Calculated properties

Q: What does DFT (r2SCAN) give for Al on Si sites at the (211) twin boundary in C11b WSi2 (one solute per 0.85 nm² of boundary area) (remark: not checked against measurements)?
A: The segregation energy from a substitutional site in bulk WSi2 (negative if bound) (most stable site) is -0.57 eV.